Calculated properties

Compound & Symmetry & Method & Remark & Heat of formation [eV/atom] & expt. \\
\hline
CoRuSc$_2$ & Fm-3m & RPA@r²SCAN & - & -0.4 & - \\
Pt$_3$NbS$_6$Se$_2$ & P3m1 & HSE06+D3(BJ) & - & -0.7 & - \\
LiCuGa2Se2S2 & C2 & PBEsol+D3(BJ) & doubtful: it includes the strain energy of another functional's geometry & -0.7 & - \\
ZnAsI & Cmcm & rVV10 & - & -0.5 & - \\
Ti3RuCN3 & P4mm & GGA-PBEsol & - & -1.1 & - \\
GaAl$_3$N$_2$As$_2$ & Amm2 & r²SCAN+rVV10 & doubtful: it includes the strain energy of another functional's geometry & -0.6 & - \\
Hg2SnSiAs4 & I-42m & GGA-PBEsol & - & 0.0 & - \\
Pd2AgGa2 & P-3m1 & RPA@PBEsol & doubtful: it includes the strain energy of another functional's geometry & -0.4 & - \\
In$_5$As$_4$Sb & R3m & MACE-MPA-0 (machine-learned potential) & - & -0.2 & - \\
B2 ZnAu & - & GGA-PBEsol & - & -0.2 & formation enthalpy -46.1 kJ/mol (298 K) \\
HfRePtSe6 & P3m1 & GGA-PBEsol & doubtful: it includes the strain energy of another functional's geometry & -0.5 & - \\
Nb$_2$ScB$_6$ & P6/mmm & PET-OMat-S (machine-learned potential) & - & -0.8 & - \\
GaHBr & Immm & GAM & - & -0.5 & - \\
Ag$_2$ZnCa$_3$ & P4/mmm & GGA-PBEsol & - & -0.3 & - \\
Ru$_4$ZrHf$_3$Sb$_4$ & P-43m & LDA & - & -0.5 & - \\
Rh$_6$Y$_2$BC & Fm-3m & HSE06 & - & -0.9 & - \\